Computed values

Q: What does DFT (LDA) give for a neutral vacancy on the In sublattice (V_In) in InAs (supercell size: 32 atoms)?
A: The calculated HOMO-LUMO energy gap ΔEHL is 0.000 eV.

Q: What does DFT (LDA) give for a neutral As-on-Ga antisite defect (As_Ga) in ordered In0.75Ga0.25P0.25As0.75 [#160] (supercell size: 32 atoms)?
A: The calculated HOMO-LUMO energy gap ΔEHL is 0.000 eV.

Task: estimate the DFT-PBEsol result for a neutral Hg-on-Se antisite defect (Hg_Se) in ordered Cd0.5Hg0.5Se0.5Te0.5 [#156] (supercell size: 36 atoms).
Answer: calculated HOMO-LUMO energy gap ΔEHL 0.000 eV

Task: estimate the DFT-HSE06 result for Ge2BiSb3Te8 [#1].
Answer: calculated HOMO-LUMO energy gap ΔEHL 0.000 eV

Q: What does DFT-PBE give for I substituting for Se in Mg2Cd2S3Se [Cmmm] (under -1% of biaxial strain in the (010) plane ({001} on the underlying tetragonal axes), 1 in 4)?
A: The calculated HOMO-LUMO energy gap ΔEHL is 0.000 eV.

Task: estimate the DFT-PBE result for a neutral vacancy on the Al sublattice (V_Al) (next to 1 As and 3 Sb) in InAl2Sb2As [#156] (supercell size: 24 atoms).
Answer: calculated HOMO-LUMO energy gap ΔEHL 0.000 eV

Q: What does PBEsol+D3(BJ) give for S at the P position (S_P) in ordered In0.5Ga0.5P0.5As0.5 [#160] (substituted fraction x = 1/7)?
A: The calculated HOMO-LUMO energy gap ΔEHL is 0.000 eV.

Task: estimate the DFT-PBE result for N at the O position (N_O) in LaOH [#129] (substituted fraction x = 1/8).
Answer: calculated HOMO-LUMO energy gap ΔEHL 0.000 eV

Q: What does HSE06@PBE give for Ga at the Al position (Ga_Al) in InAlS3 [#148] (substituted fraction x = 1/6)?
A: The calculated HOMO-LUMO energy gap ΔEHL is 1.970 eV.

Task: estimate the DFT-PBE result for a neutral vacancy on the Te sublattice (V_Te) (site 3 of 4) in hexagonal GeSb4Te7 [#164] (supercell size: 36 atoms).
Answer: calculated HOMO-LUMO energy gap ΔEHL 0.150 eV

Task: estimate the DFT-PBE result for a neutral vacancy on the As sublattice (V_As) (site 2 of 6) in ordered Ga0.875Al0.125As [#8] (supercell size: 32 atoms).
Answer: calculated HOMO-LUMO energy gap ΔEHL 0.000 eV

Task: estimate the DFT-PBE result for a neutral vacancy on the Ge sublattice (V_Ge) (site 3 of 3) in SiGe5 [#119] (supercell size: 30 atoms).
Answer: calculated HOMO-LUMO energy gap ΔEHL 0.000 eV

Q: What does DFT-PBEsol give for a neutral H interstitial in trigonal Se [P3221] (27-atom cell)?
A: The calculated HOMO-LUMO energy gap ΔEHL is 0.000 eV.

Task: estimate the HSE03 result for a neutral Cu-on-Li antisite defect (Cu_Li) (site 2 of 2) in Li2CuMoWO8 [#1] (supercell size: 26 atoms).
Answer: calculated HOMO-LUMO energy gap ΔEHL 0.000 eV, total magnetization of the cell 2 μB and maximum spin magnetic moment on a single atom 0.623 μB

Task: estimate the DFT (LDA) result for Si at the Ga position (Si_Ga) (site 3 of 4) in Ga4Al3Sb7 [#8] (substituted fraction x = 1/12).
Answer: calculated HOMO-LUMO energy gap ΔEHL 0.000 eV

Task: estimate the r2SCAN+D3(BJ) result for a neutral Se self-interstitial (Se_i) in SeS2 [#5] (supercell size: 24 atoms).
Answer: calculated HOMO-LUMO energy gap ΔEHL 1.492 eV

Task: estimate the PBE0 result for Hf at the Ta position (Hf_Ta) in ferroelectric LiTaO3 [#161] (12.5% Hf doping).
Answer: calculated HOMO-LUMO energy gap ΔEHL 0.000 eV, total magnetization of the cell 1 μB and maximum spin magnetic moment on a single atom 0.151 μB

Q: What does DFT-r2SCAN give for Cd at the Ga position (Cd_Ga) in ordered In0.5Ga0.25Al0.25N [#82] (substituted fraction x = 1/4)?
A: The calculated HOMO-LUMO energy gap ΔEHL is 0.000 eV.

Q: What does PBE0 give for N at the O position (N_O) in La2O3 [#191] (substituted fraction x = 1/18)?
A: The calculated HOMO-LUMO energy gap ΔEHL is 3.138 eV, the total magnetization of the cell is 1 μB and the maximum spin magnetic moment on a single atom is 0.545 μB.

Q: What does DFT-HSE06 give for a neutral vacancy on the As sublattice (V_As) in GaAs [#36] (+1% biaxial strain in the (10-10) plane, 32-atom supercell)?
A: The calculated HOMO-LUMO energy gap ΔEHL is 0.000 eV.

Task: estimate the DFT (LDA) result for Sb substituting for W in WMo3Se2Te6 [P3m1] (1 in 4).
Answer: calculated HOMO-LUMO energy gap ΔEHL 0.000 eV

Task: estimate the DFT-PBE result for Au at the Ga position (Au_Ga) (site 4 of 5) in ordered In0.375Ga0.625Sb [#6] (substituted fraction x = 1/10).
Answer: calculated HOMO-LUMO energy gap ΔEHL 0.000 eV

Q: What does DFT-HSE06 give for O at the F position (O_F) in InHF2 [#123] (25% O doping)?
A: The calculated HOMO-LUMO energy gap ΔEHL is 1.954 eV, the total magnetization of the cell is 1 μB and the maximum spin magnetic moment on a single atom is 0.762 μB.

Q: What does HSE06@PBE give for As at the S position (As_S) in NbSeSBr2 [#12] (substituted fraction x = 1/6)?
A: The calculated HOMO-LUMO energy gap ΔEHL is 0.980 eV, the total magnetization of the cell is 1 μB and the maximum spin magnetic moment on a single atom is 0.305 μB.

Task: estimate the PBE0 result for a neutral Si vacancy (site 4 of 4) in Ge2Si [P3m1] (48-atom cell) (remark: doubtful: the moment doesn't fit the electron count, so bands are partly filled on this k-mesh).
Answer: calculated HOMO-LUMO energy gap ΔEHL 0.000 eV, total magnetization of the cell 0.999 μB and maximum spin magnetic moment on a single atom 0.212 μB

Task: estimate the PBEsol+D3 result for S substituting for As in In2NAs [Pmn21] (under +2.4% of biaxial strain in the (001) plane (on the ordered crystal's own axes), 25% S).
Answer: calculated HOMO-LUMO energy gap ΔEHL 0.000 eV

Task: estimate the DFT (LDA) result for YSc3AlN5 [#160].
Answer: calculated HOMO-LUMO energy gap ΔEHL 0.024 eV

Q: What does DFT-PBEsol give for a neutral Sb-on-In antisite defect (Sb_In) (site 3 of 3) in In3Al3AsSb5 [#25] (supercell size: 24 atoms)?
A: The calculated HOMO-LUMO energy gap ΔEHL is 0.000 eV.

Task: estimate the DFT-PBE result for a neutral Mo-on-Se antisite defect (Mo_Se) (site 2 of 7) in ordered W0.5Mo0.5Se1.75Te0.25 [#6] (supercell size: 24 atoms).
Answer: calculated HOMO-LUMO energy gap ΔEHL 0.069 eV

Q: What does GFN1-xTB (tight binding) give for a neutral vacancy on the B sublattice (V_B) (site 3 of 3) in GaB5As6 [#25] (supercell size: 24 atoms)?
A: The calculated HOMO-LUMO energy gap ΔEHL is 0.000 eV.

Task: estimate the DFT-PBEsol result for a neutral Te-on-S antisite in Pb4SSe2Te [Pmm2] (32-atom cell).
Answer: calculated HOMO-LUMO energy gap ΔEHL 0.042 eV

Task: estimate the PBE0 result for As at the Se position (As_Se) (site 1 of 2) in MoSSe [#187] (substituted fraction x = 1/12).
Answer: calculated HOMO-LUMO energy gap ΔEHL 0.000 eV